YCo2AlC in #63 by r²SCAN → lattice constant a 3.809 Å, lattice constant b 10.54 Å, lattice constant c 6.774 Å, density 6.005 g/cm³, mean distance to the nearest neighbour 2.043 Å, shortest distance between two atoms 1.734 Å
MnB in Cmcm, Lu substituting for Mn, 25% Lu by r²SCAN → lattice constant a 3.211 Å, lattice constant b 8.529 Å, lattice constant c 3.023 Å, mean distance from the doped site to its 7 nearest neighbours 2.449 Å, change in volume per atom 24.06 %